Simulation summary

Task: estimate the HSE06 result for an ultrathin sheet of As2S3.
Answer: valence band maximum below the vacuum level 6.7 eV

Task: estimate the PBE result for the (010) face of monoclinic CdSb4 [P2_1/c] (12.1 Å thick film).
Answer: valence band maximum below the vacuum level 4.4 eV

Task: estimate the HSE06@PBE result for the (11-20) face of trigonal CdSeTeZn [P3m1] (6.5 Å thick film).
Answer: valence band maximum below the vacuum level 6.2 eV

Q: What does MACE-MPA-0 (machine-learned potential) give for monoclinic LuNbO4 [P2/c]?
A: The volume per atom is 12 A^3/atom.

Task: estimate the PBE result for the (100) face of orthorhombic AsPTa2 [Imm2] (6.8 Å thick film).
Answer: density of states within about 0.2 eV of the Fermi energy 0.459 states/eV per atom

Q: What does PBEsol give for tetragonal CoFe3NiPd [P4mm]?
A: The density of states within about 0.4 eV of the Fermi energy is 0.947 states/eV per atom, the spin polarization around the Fermi energy is -56.62 % and the largest on-site spin moment is 2.880 Bohr magnetons.

Task: estimate the MEAM (force field) result for tetragonal Co2FeMn [P4mm].
Answer: volume per atom 12 A^3/atom

Q: What does PBEsol give for rhombohedral CoMoNiSi3 [R3m]?
A: The density of states within about 0.2 eV of the Fermi energy is 0.624 states/eV per atom.

Q: What does r2SCAN+D3(BJ)-ATM give for a neutral In vacancy defect (next to 1 C and 3 O) in rhombohedral CIn2O [R3m] (28 atoms/cell)?
A: The density of states within about 0.4 eV of the Fermi energy is 0.241 states/eV per atom.

Task: estimate the r²SCAN result for the (100) surface of Fe2Ni [C2/m] (12.3 Å film).
Answer: density of states within about 0.2 eV of the Fermi energy 0.685 states/eV per atom, spin polarization around the Fermi energy -59.80 % and largest on-site spin moment 3.048 Bohr magnetons

Task: estimate the r²SCAN result for Sn on the Al site (next to 8 Al, 2 W and 2 Zr) in monoclinic Al6WZr [C2/m] (8.33% Sn doping, +1% biaxial strain in the (001) plane ({101} in the parent tetragonal cell)).
Answer: density of states within about 0.4 eV of the Fermi energy 0.251 states/eV per atom

Q: What does PBE give for tetragonal Al2AsO8P [I-4]?
A: The formation enthalpy is -2.3 eV/atom.

Task: estimate the r2SCAN+rVV10 result for Si substituting for N (site 2 of 2) in BN [P-6m2] (1 in 18) (remark: doubtful: it includes the strain energy of another functional's geometry).
Answer: energy of substitution 8.9 eV

Q: What does r²SCAN give for the (010) face of monoclinic CoMo2S4 [C2/m] (8.0 Å thick film)?
A: The electron work function is 5.0 eV.

Q: What does r²SCAN give for rhombohedral Bi2GeTe4 [R3m] (remark: doubtful: it includes the strain energy of another functional's geometry)?
A: The formation enthalpy is -0.2 eV/atom.
In experiments on Bi2GeTe4 (R-3m), the formation enthalpy is -114 kJ/mol.

Q: What does LDA give for the (100) face of orthorhombic HfO4V [Cmmm] (13.1 Å thick film) (remark: doubtful: it includes the strain energy of another functional's geometry)?
A: The surface formation energy is 1.0 J m⁻².

Q: What does LAK give for a neutral Si vacancy defect (next to 3 Co and 1 Ni) in rhombohedral CoNiSi2V2 [R3m] (24-atom host supercell, chemical potentials taken from the elemental phases) (remark: doubtful: it includes the strain energy of another functional's geometry)?
A: The energy of formation is 2.7 eV.

Task: estimate the optB86b-vdW result for millerite (NiS) [R3m].
Answer: density of states within about 0.2 eV of the Fermi energy 0.471 states/eV per atom

Q: What does PBEsol give for trigonal MgO2Zn [P3m1]?
A: The bulk modulus K is 131 GPa.

Q: What does PBE0 give for rhombohedral AlInMgO4 [R3m]?
A: The calculated Eg (direct) is 4.976 eV.

Q: What does TPSS give for a neutral Sn antisite on the Na site in hexagonal NaSbSn [P6_3mc] (24 atoms/cell)?
A: The calculated E_gap (HOMO-LUMO) is 0.000 eV.

Q: What does PBE give for the (110) surface of ScTaGe4 [F222] (8.9 Å film)?
A: The surface formation energy is 1.4 J m⁻².

Q: What does LDA give for the (100) face of tetragonal CuLaOS [P4/nmm] (3.9 Å thick film)?
A: The E_vac − E_CBM is 3.2 eV.

Q: What does PBE give for monoclinic GeN8Si3Zr2 [Pm] (remark: doubtful)?
A: The electron effective mass m* is 0.89 m0.

Task: estimate the PBEsol result for the (10-10) face of trigonal InN3Sc2 [P-3m1] (8.4 Å thick film).
Answer: surface formation energy 2.9 J m⁻²

Task: estimate the PBEsol result for the (001) face of orthorhombic O5Sc2Sn [Cmcm] (5.2 Å thick film).
Answer: surface formation energy 1.5 J m⁻²

Task: estimate the HSE06@PBE result for the (001) surface of SnF2 [P41212] (8.5 Å film).
Answer: calculated bandgap energy 4.8 eV

Task: estimate the r2SCAN+rVV10 result for a neutral Pb vacancy defect in trigonal Ge6Pb2Si3Sn [P31m] (36 atoms/cell) (remark: doubtful).
Answer: total spin moment per cell 0.002 Bohr magnetons

Task: estimate the r²SCAN result for orthorhombic NbO4W [Cmmm].
Answer: lattice parameter along the a axis 6.993 Å, b-axis length 7.056 Å, length of lattice vector c 2.771 Å, mass per unit volume 8.276 g/cm³, average distance from each atom to its closest neighbor 1.989 Å and minimum nearest-neighbour distance 1.947 Å

Task: estimate the PBEsol result for Hf substituting for Ge in Ge3N4 [I-43d] (1 in 12).
Answer: lattice parameter along the a axis 6.873 Å, average distance from the dopant site to its 4 nearest neighbors 2.025 Å and change in average atomic volume 2.766 %

Task: estimate the PBE result for an ultrathin sheet of GeTe.
Answer: lattice parameter along the a axis 4.225 Å, b-axis length 4.375 Å, average distance from each atom to its closest neighbor 2.727 Å, separation of the outermost nuclei along the surface normal 3.057 Å and average distance from Te to its 3 nearest neighbors 2.824 Å

Task: estimate the PBEsol result for polar LiO3Os.
Answer: density of states within about 0.2 eV of the Fermi energy 0.541 states/eV per atom